Formula & Space group & Functional & Average electron effective mass [m₀] \\
\hline
In3Ga2Al2As7 & R3m & DFT (r2SCAN) & 0.05 \\
rhombohedral Sn$_{2}$Zn$_{2}$SSe$_{3}$ & R3m, #160 & DFT (r2SCAN) & 0.70 \\
monoclinic Ga$_{4}$AlP$_{2}$Sb$_{3}$ & Cm, #8 & DFT (r2SCAN) & 0.22 \\
trigonal Mg$_{2}$CdZn$_{3}$S$_{6}$ & P3m1, #156 & mTASK & 0.28 \\